We ran r2SCAN+rVV10 with HSE06 band edges + a hydrogenic model with r2SCAN's band mass on a Li_Cd center in hexagonal CdSe (remark: spin-orbit coupling matters here, and is left out; this method missed its lab check) and found that its (−/0) defect level above the top of the valence band is 0.10 eV and its (−/0) defect level below the bottom of the conduction band is 1.49 eV. Measurements on CdSe (P63mc) find a defect level above the valence band of 0.109 eV (for Li, acceptor).
We ran r2SCAN with HSE06 band edges + a hydrogenic model with r2SCAN's band mass on a Cl_i center in FeSi-type RuSi (P213, cubic) (remark: an unsure finite-size correction; a lower state may be missing; spin-orbit coupling matters here, and is left out; a level near a band edge may be too shallow; this method missed its lab check) and found that its (0/+) defect level above the top of the valence band is 0.73 eV and its (0/+) defect level below the bottom of the conduction band is 0.01 eV.
We ran DD-RSH-CAM on a P_S center in zinc-blende CdS (remark: a charge may not be stable; this method missed its lab check) and found that its (−/0) defect level above the top of the valence band is 1.22 eV and its (−/0) defect level below the bottom of the conduction band is 1.46 eV. When CdS (P63mc) is measured, the defect level above the valence band is 600 meV, or 0.6 eV (for P, acceptor) and the defect level above the valence band is 600 meV, or 0.6 eV (for P, acceptor, deeper of two levels).
When Nb on Hf's site next to a vacancy of O in monoclinic HfO2 (P21/c) (on the O site with 4 Hf neighbours at a mean 2.20 Å, net spin 2 μB at charge -1 and 1 μB at charge -2) is calculated with r²SCAN (remark: this method missed its lab check), the (2−/−) defect level above the top of the valence band is 4.51 eV and the (2−/−) defect level below the bottom of the conduction band is 0.07 eV.
When substitutional Al on the Mo site in freestanding 2H-MoTe2 monolayer is calculated with r2SCAN+rVV10 + spin-orbit coupling (remark: such values missed their lab check), the (0/+) defect level above the top of the valence band is -0.26 eV, the (0/+) defect level below the bottom of the conduction band is 1.30 eV, the defect level ε(+1/0) with respect to the vacuum level is -5.21 eV, the (−/0) defect level above the top of the valence band is 0.59 eV, the (−/0) defect level below the bottom of the conduction band is 0.44 eV and the defect level ε(0/-1) with respect to the vacuum level is -4.35 eV.
When a W_i center in hexagonal GaN (net spin moment: 1 μB for charge +3, 2 μB for charge +2, metastable defect configuration for charge +2) is calculated with HSE06, the (2+/3+) defect level above the top of the valence band is 2.10 eV and the (2+/3+) defect level below the bottom of the conduction band is 1.11 eV.
When an O_P center in zinc-blende InP is calculated with HSE06 (remark: not converged with the cell's size; a charge may not be stable; this method missed its lab check), the (−/0) defect level above the top of the valence band is 1.32 eV and the (−/0) defect level below the bottom of the conduction band is 0.09 eV.
When an Ir_i center in α-quartz SiO2 (P3221, trigonal) (net spin moment: 1 μB for charge +2, 2 μB for charge +1, metastable defect configuration for charge +1) is calculated with r²SCAN (remark: this method missed its lab check), the (+/2+) defect level above the top of the valence band is 1.70 eV and the (+/2+) defect level below the bottom of the conduction band is 4.91 eV.
When an Ir_Si center in β-Si3N4 (P63/m, hexagonal) (total magnetic moment 1 μB for q = -4 and 0 μB for q = -5) is calculated with HISS (remark: an unsure charge correction; this method missed its lab check), the (5−/4−) defect level above the top of the valence band is 6.16 eV and the (5−/4−) defect level below the bottom of the conduction band is 0.47 eV.
When N on O's site in amorphous In-Ga-Zn oxide (In:Ga:Zn = 1:1:2) (at an O site originally bonded to Ga at 1.88 Å, Zn at 2.02 Å, Zn at 2.07 Å, Zn at 2.08 Å) is calculated with HSE06 (remark: a learned potential made the glass; not checked against measurements, and a related check on crystals missed; one site in one model; may include the glass's own relaxation; includes a lasting rearrangement of the glass), the (−/+) defect level above the top of the valence band is 0.98 eV.
We ran DD-r2SCAN on a Ni_i center in alpha-Al2O3 (R-3c, rhombohedral) (charge-state-specific ground-state geometry) (remark: not checked against measurements) and found that its (+/2+) defect level above the top of the valence band is 6.01 eV, its pressure derivative of the (+2/+1) level position above the valence-band maximum is -6 meV/GPa and its d(EC − ET)/dp, +2/+1 level is 56 meV/GPa.
When amorphous ZrO2 with one added Zn atom (cell average, taking the minimum-energy configuration from each cell) is calculated with DD-PBE0 on r2SCAN geometries (remark: not checked against measurements; a learned potential made the glass; charge or spin leaves the guest in some cells; a charge between them is left out, as it didn't stay on the guest), the (0/2+) defect level above the top of the valence band is 4.39 eV.
We ran r2SCAN with HSE06 band edges on interstitial Cr in MgO (Fm-3m) (remark: a lower state may be missing; less sure for a partly filled d or f shell; an unsure finite-size correction; the host's gap may be too narrow) and found that its (2+/3+) defect level above the top of the valence band is 3.07 eV and its (2+/3+) defect level below the bottom of the conduction band is 3.47 eV.
When Se adatom, S side, on free-standing monolayer Janus 2H-MoSSe is calculated with dielectric-dependent range-separated hybrid r2SCAN (remark: such values missed their lab check), the (0/+) defect level above the top of the valence band is 0.14 eV, the (0/+) defect level below the bottom of the conduction band is 2.46 eV and the defect level ε(+1/0) with respect to the vacuum level is -6.20 eV.
When Cu adatom on free-standing monolayer InSe is calculated with rev-vdW-DF2 (remark: the same atoms are lower as another defect; such values missed their lab check), the (0/+) defect level above the top of the valence band is 1.28 eV, the (0/+) defect level below the bottom of the conduction band is 0.19 eV, the defect level ε(+1/0) with respect to the vacuum level is -4.88 eV, the (−/0) defect level above the top of the valence band is 1.44 eV, the (−/0) defect level below the bottom of the conduction band is 0.02 eV and the defect level ε(0/-1) with respect to the vacuum level is -4.72 eV.
When a vanadium substituent on the W sublattice of unsupported monolayer 2H-WS2 is calculated with HSE06 (remark: such values missed their lab check), the (−/0) defect level above the top of the valence band is 0.76 eV, the (−/0) defect level below the bottom of the conduction band is 1.61 eV and the defect level ε(0/-1) with respect to the vacuum level is -5.36 eV.
When a C_i center in trigonal YOF is calculated with r2SCAN with HSE06 band edges (remark: a lower state may be missing; the host's gap may be too narrow), the (+/2+) defect level above the top of the valence band is 3.08 eV, the (+/2+) defect level below the bottom of the conduction band is 3.56 eV, the (0/+) defect level above the top of the valence band is 3.97 eV and the (0/+) defect level below the bottom of the conduction band is 2.67 eV.
We ran rev-vdW-DF2 on a vacancy of Pt beside a vacancy of Se in free-standing monolayer 1T-PtSe2 (remark: an unsure charge correction; such values missed their lab check) and found that its (+/2+) defect level above the top of the valence band is -0.74 eV, its (+/2+) defect level below the bottom of the conduction band is 2.04 eV, its defect level ε(+2/+1) with respect to the vacuum level is -6.60 eV, its (2−/−) defect level above the top of the valence band is 1.96 eV, its (2−/−) defect level below the bottom of the conduction band is -0.65 eV and its defect level ε(-1/-2) with respect to the vacuum level is -3.90 eV.
We ran r2SCAN+rVV10 with HSE06 band edges + a hydrogenic model with r2SCAN's band mass on a Ge_In center in zinc-blende InAs (remark: spin-orbit coupling matters here, and is left out; this method missed its lab check) and found that its (0/+) defect level above the top of the valence band is 0.42 eV and its (0/+) defect level below the bottom of the conduction band is 0.00 eV.
We ran r²SCAN on B_Si-O_i in 4H-SiC (charge-state-specific ground-state geometry) (remark: not checked against measurements) and found that its (−/0) defect level above the top of the valence band is 0.75 eV, its pressure derivative of the (0/-1) level position above the valence-band maximum is -15 meV/GPa and its d(EC − ET)/dp, 0/-1 level is 18 meV/GPa.
When a Ni_Ga center in corundum-type Ga2O3 is calculated with HSE06 (remark: less sure for a partly filled d or f shell; a charge may not be stable; the carriers may be the host's own; the host's gap may be too narrow; this method missed its lab check), the (2+/3+) defect level above the top of the valence band is 0.01 eV, the (2+/3+) defect level below the bottom of the conduction band is 4.63 eV, the (+/2+) defect level above the top of the valence band is 0.14 eV and the (+/2+) defect level below the bottom of the conduction band is 4.50 eV.
When Zr on Mo's site in 2H-MoSe2 (P63/mmc) is calculated with HSE06 (remark: less sure for a partly filled d or f shell; a lower state may be missing), the (−/0) defect level above the top of the valence band is 0.25 eV and the (−/0) defect level below the bottom of the conduction band is 1.17 eV.
When a W_i center in ordered Ga0.125Al0.875N (Cm, monoclinic) (ordered phase of the alloy) is calculated with HSE06 (remark: a lower state may be missing; spin-orbit coupling matters here, and is left out; less sure for a partly filled d or f shell; the host's gap may be too narrow; this method missed its lab check), the (0/+) defect level above the top of the valence band is 3.70 eV and the (0/+) defect level below the bottom of the conduction band is 1.53 eV.
We ran DD-RSH-CAM on Sb on Zr's site in monoclinic ZrO2 (P21/c) (remark: this method missed its lab check) and found that its (−/+) defect level above the top of the valence band is 3.87 eV and its (−/+) defect level below the bottom of the conduction band is 2.41 eV.
When N_O in free-standing monolayer BiOCl is calculated with r2SCAN+rVV10 + spin-orbit coupling (remark: such values missed their lab check), the (−/2+) defect level above the top of the valence band is 0.59 eV, the (−/2+) defect level below the bottom of the conduction band is 2.26 eV and the defect level ε(+2/-1) with respect to the vacuum level is -7.15 eV.
When h-BN (monolayer, free-standing), defect: Ta_B is calculated with r2SCAN+rVV10 + spin-orbit coupling (remark: such values missed their lab check), the (+/2+) defect level above the top of the valence band is -1.82 eV, the defect level ε(+2/+1) with respect to the vacuum level is -7.87 eV, the (0/+) defect level above the top of the valence band is 1.95 eV, the defect level ε(+1/0) with respect to the vacuum level is -4.09 eV, the (−/0) defect level above the top of the valence band is 4.55 eV and the defect level ε(0/-1) with respect to the vacuum level is -1.49 eV.
We ran r2SCAN+rVV10 with HSE06 band edges + a hydrogenic model with r2SCAN's band mass on a Li_Ge center in α-GeTe (R3m, rhombohedral) (remark: spin-orbit coupling matters here, and is left out; this method missed its lab check) and found that its (−/0) defect level above the top of the valence band is 0.00 eV and its (−/0) defect level below the bottom of the conduction band is 0.72 eV.
We ran r²SCAN on C on O's site next to a vacancy of O in HfZrO4 (Pc) (an ordered alloy, in its lowest form at each charge) (remark: its two charges lie on unlike sites or axes; not checked against measurements) and found that its (2−/0) defect level above the top of the valence band is 3.62 eV, its pressure derivative of the (0/-2) level position above the valence-band maximum is 6 meV/GPa and its d(EC − ET)/dp, 0/-2 level is 7 meV/GPa.
When amorphous Ga2O3 with one added Mo atom (cell average, taking the minimum-energy configuration from each cell) is calculated with PBEsol on r2SCAN geometries (remark: not checked against measurements; a learned potential made the glass; charge or spin leaves the guest in some cells; this method may prefer other sites; an electronic state is unsure; a charge between them is left out, as it didn't stay on the guest), the (0/3+) defect level above the top of the valence band is 1.86 eV.
We ran G₀W₀@r2SCAN + r2SCAN relaxation energies on a W_i center in ferroelectric TaLiO3 (R3c, rhombohedral) (remark: a lower state may be missing; spin-orbit coupling matters here, and is left out; less sure for a partly filled d or f shell; the host's gap is unsure; not converged with the cell's size; not checked against measurements) and found that its (0/+) defect level above the top of the valence band is 4.69 eV.
When a Sn_Hf center in hafnon (HfSiO4) (charge-state-specific ground-state geometry) is calculated with DD-r2SCAN (remark: not checked against measurements), the (2−/0) defect level above the top of the valence band is 6.21 eV, the pressure derivative of the (0/-2) level position above the valence-band maximum is 63 meV/GPa and the d(EC − ET)/dp, 0/-2 level is -39 meV/GPa.
When a Ca_i center in diamond cubic Si (total magnetic moment 0 μB for q = +2 and 1 μB for q = +1) is calculated with HISS (remark: this method missed its lab check), the (+/2+) defect level above the top of the valence band is 1.16 eV and the (+/2+) defect level below the bottom of the conduction band is 0.26 eV.